Computed values

triclinic IrRu5Nb4 (No. 2) by BEEF-vdW -> average DOS within approximately ±0.4 eV of the Fermi level 0.717 states/eV per atom
avogadrite (potassium tetrafluoroborate), (100) facet, t_film = 13.0 Å by vdW-DF3-opt2 -> electron affinity (EA) 1.35 eV
Pt12InSn3 (P4/mmm), Pd substituting for Pt (site 1 of 5), 1 in 24 by r2SCAN meta-GGA -> average DOS within approximately ±0.4 eV of the Fermi level 0.417 states/eV per atom
tetragonal Sn2Pd2Ba(100) (No. 129), t_film = 9.5 Å by HSE06 hybrid DFT (remark: doubtful: it includes the strain energy of another functional's geometry) -> surface energy per unit area 0.76 J m-2
monoclinic Ir2VTeSe5 (No. 8) by PBEsol+DMFT -> calculated energy band gap 0.00 eV
orthorhombic Pb8Se3Te5 (No. 25), neutral vacancy on the Te sublattice (site 1 of 3), 32-atom cell, chemical potentials of the pure elements by DFT-LDA (remark: doubtful: it includes the strain energy of another functional's geometry) -> formation energy 2.29 eV
AuPdLaCa, film with its surfaces parallel to the (110) planes, thickness of about 10 Å, with substitution of the outermost Au by Cu by DFT (PBEsol) -> mean nearest-neighbor separation 2.867 angstrom, geometric thickness (center to center of the outermost atoms) 7.853 angstrom, distance from a substituent to the closest unsubstituted atom of the slab 2.831 angstrom
hcp barium(10-10) (No. 194), t_film = 15.0 Å by HSE06 hybrid DFT (remark: doubtful: it includes the strain energy of another functional's geometry) -> surface energy per unit area 0.34 J m-2
tetragonal SnZnTi2 (No. 139) by DFT (PBEsol) -> Debye temperature ΘD from the average sound velocity 398.9 K
tetragonal Al5PdY (No. 123), Ag dopant on a Pd site, on 1 of 4 sublattice sites by HSE06 hybrid DFT -> average DOS within approximately ±0.4 eV of the Fermi level 0.270 states/eV per atom
D03 triiron silicide, Be dopant on a Si site, on 1 of 8 sublattice sites by mBEEF -> average DOS within approximately ±0.4 eV of the Fermi level 0.780 states/eV per atom, spin polarization around the Fermi energy -38.59 %, maximum site-projected spin moment 2.526 μ_B
triclinic SnWS4 (No. 1) by rVV10 -> calculated energy band gap 0.00 eV